Computed values

rVV10 gives HfPtS4 (P-3m1) (-1% biaxial strain in the (0001) plane) an energy relative to the unstrained cell of 2.492 meV/atom and a mean in-plane stress, positive in tension of -1.870 GPa.
rVV10 predicts that Mo<sub>2</sub>ReSSe<sub>5</sub> (Cm, monoclinic) (-2.4% biaxial strain in the (001) plane) (remark: doubtful: two programs disagree under rVV10) has an energy relative to the unstrained cell of 10.90 meV/atom.
MACE-MPA-0 (machine-learned potential) predicts that BiCdInMg (Pmmm, orthorhombic) (-1.6% uniaxial strain along [001]) (remark: doubtful: it relaxed to a cell whose proportions differ from the given one's by over 8%) has an energy relative to the unstrained cell of 0.406 meV/atom and a uniaxial stress, positive in tension of -0.296 GPa.
PET-OMat-S (machine-learned potential) predicts that ordered Sn<sub>0.25</sub>Si<sub>0.25</sub>Ge<sub>0.5</sub> (Fmm2, orthorhombic) (+1.5% biaxial strain in the (010) plane) has an energy relative to the unstrained cell of 4.051 meV/atom and a mean in-plane stress, positive in tension of 1.536 GPa.
DFT-r2SCAN predicts that CdSSeZn (Pmm2, orthorhombic) (+2.4% biaxial strain in the (001) plane, other dimensions held) has an energy relative to the unstrained cell of 10.23 meV/atom and a mean in-plane stress, positive in tension of 2.897 GPa.
DFT-PBEsol gives Ga2AlInAs3Sb (Cm) (+2% biaxial strain in the (100) plane, other dimensions held) an energy relative to the unstrained cell of 8.964 meV/atom and a mean in-plane stress, positive in tension of 2.680 GPa.
DFT-r2SCAN predicts that Ce<sub>2</sub>N<sub>2</sub>Se (P-3m1, trigonal) (-2% biaxial strain in the (0001) plane) has an energy relative to the unstrained cell of 10.88 meV/atom and a mean in-plane stress, positive in tension of -4.869 GPa.
DFT-r2SCAN gives Li2Ba2ZrS5 (C2/m) (+1% biaxial strain in the (001) plane, other dimensions held) an energy relative to the unstrained cell of 1.807 meV/atom and a mean in-plane stress, positive in tension of 1.208 GPa.
r2SCAN+D3(BJ) predicts that tellurium disulfide (TeS<sub>2</sub>) (P-3m1, trigonal) (+3% biaxial strain in the (0001) plane) has an energy relative to the unstrained cell of 15.05 meV/atom and a mean in-plane stress, positive in tension of 3.198 GPa.
DFT (LDA) gives LaPtSbO6 (P312) (+0.8% biaxial strain in the (0001) plane) an energy relative to the unstrained cell of 1.299 meV/atom and a mean in-plane stress, positive in tension of 2.028 GPa.
Tersoff (force field) predicts that silicon carbide (SiC) (Imm2, orthorhombic) (-1.6% biaxial strain in the (100) plane) (remark: doubtful: it relaxed to a cell whose proportions differ from the given one's by over 8%) has an energy relative to the unstrained cell of 12.75 meV/atom and a mean in-plane stress, positive in tension of -12.30 GPa.
DFT-r2SCAN gives As<sub>3</sub>Cu<sub>2</sub>PY<sub>2</sub>Zn<sub>2</sub> (Cm, monoclinic) (+2% biaxial strain in the (001) plane, other dimensions held) an energy relative to the unstrained cell of 9.193 meV/atom and a mean in-plane stress, positive in tension of 3.707 GPa.
BEEF-vdW gives AgHgMg<sub>2</sub>Zn<sub>2</sub> (C2/m, monoclinic) (+2.25% biaxial strain in the (001) plane, other dimensions held) (remark: doubtful) an energy relative to the unstrained cell of 7.747 meV/atom.
r2SCAN+D3(BJ) gives AgCu<sub>2</sub>FrSe<sub>2</sub> (C2/m, monoclinic) (-1% biaxial strain in the (010) plane) an energy relative to the unstrained cell of 0.707 meV/atom and a mean in-plane stress, positive in tension of -0.381 GPa.
PET-OMat-S (machine-learned potential) gives Al<sub>2</sub>GaP<sub>2</sub>Sb (I-4m2, tetragonal) (+3% biaxial strain in the (001) plane) an energy relative to the unstrained cell of 12.52 meV/atom and a mean in-plane stress, positive in tension of 2.766 GPa.
EAM (force field) gives Mg<sub>2</sub>Ti<sub>3</sub> (R-3m, rhombohedral) (-2.4% biaxial strain in the (0001) plane, other dimensions held) an energy relative to the unstrained cell of 19.40 meV/atom and a mean in-plane stress, positive in tension of -7.140 GPa.
PET-OMat-S+D3(BJ) (machine-learned potential) predicts that HfZrTiS6 (P3m1) (-0.75% uniaxial strain along [11-20]) has an energy relative to the unstrained cell of 0.446 meV/atom and a uniaxial stress, positive in tension of -0.940 GPa.
DFT-PBEsol predicts that AlIn<sub>5</sub>P<sub>4</sub>Sb<sub>2</sub> (P3m1, trigonal) (-0.75% uniaxial strain along [1-100]) has an energy relative to the unstrained cell of 0.356 meV/atom and a uniaxial stress, positive in tension of -0.536 GPa.
PET-OMat-S (machine-learned potential) predicts that Al<sub>3</sub>AsNP (Imm2, orthorhombic) (+1% uniaxial strain along [010]) has an energy relative to the unstrained cell of 0.807 meV/atom and a uniaxial stress, positive in tension of 1.461 GPa.
DFT-PBEsol predicts that Co2SbAsS2 (P21) (+1% uniaxial strain along [001]) has an energy relative to the unstrained cell of 1.396 meV/atom and a uniaxial stress, positive in tension of 2.961 GPa.
MACE-MPA-0 (machine-learned potential) gives galena (lead(II) sulfide) (+0.5% uniaxial strain along [110]) an energy relative to the unstrained cell of 0.109 meV/atom and a uniaxial stress, positive in tension of 0.258 GPa.
DFT-PBEsol predicts that AlBInP<sub>3</sub> (Cm, monoclinic) (+2.4% uniaxial strain along [010]) has an energy relative to the unstrained cell of 4.241 meV/atom and a uniaxial stress, positive in tension of 3.044 GPa.
DFT-PBEsol predicts that zinc-blende ZnS (F-43m) (+1% uniaxial strain along [001]) has an energy relative to the unstrained cell of 0.321 meV/atom and a uniaxial stress, positive in tension of 0.598 GPa.
Stillinger-Weber (force field) predicts that Cd3ZnSe3Te (Pm) (-2.4% biaxial strain in the (010) plane) has an energy relative to the unstrained cell of 10.74 meV/atom and a mean in-plane stress, positive in tension of -2.608 GPa.
GFN1-xTB (tight binding) gives AsGa<sub>4</sub>NP<sub>2</sub> (Cm, monoclinic) (+2.4% biaxial strain in the (001) plane) an energy relative to the unstrained cell of 8.571 meV/atom and a mean in-plane stress, positive in tension of 2.758 GPa.
DFT (LDA) predicts that C<sub>2</sub>SiTi (R3m, rhombohedral) (-1% biaxial strain in the (0001) plane) has an energy relative to the unstrained cell of 3.100 meV/atom and a mean in-plane stress, positive in tension of -4.491 GPa.
DFT-HSE06 predicts that tantalum tetratelluride (TaTe<sub>4</sub>) (P4/mcc, tetragonal) (+1.6% uniaxial strain along [001]) has an energy relative to the unstrained cell of 2.235 meV/atom and a uniaxial stress, positive in tension of 1.551 GPa.
DFT-r2SCAN predicts that Na (Im-3m) (-0.75% biaxial strain in the (111) plane) (remark: doubtful: the k-mesh, or the interpolation on it, may be too coarse) has an energy relative to the unstrained cell of 0.133 meV/atom.
DFT-PBEsol gives BSi2As (I-42d) (+1.5% biaxial strain in the (001) plane) an energy relative to the unstrained cell of 4.546 meV/atom and a mean in-plane stress, positive in tension of 3.043 GPa.
DFT-r2SCAN gives In2AlP2As (I-4m2) (+0.8% biaxial strain in the (001) plane) an energy relative to the unstrained cell of 0.977 meV/atom and a mean in-plane stress, positive in tension of 0.798 GPa.
DFT-PBEsol gives CABB double perovskite (+1.5% biaxial strain in the (001) plane) an energy relative to the unstrained cell of 2.142 meV/atom and a mean in-plane stress, positive in tension of 0.651 GPa.
PET-MAD-S 1.6 (machine-learned potential) predicts that β-gallium(III) oxide (C2/m, monoclinic) (+1% uniaxial strain along [010]) has an energy relative to the unstrained cell of 0.819 meV/atom and a uniaxial stress, positive in tension of 2.552 GPa.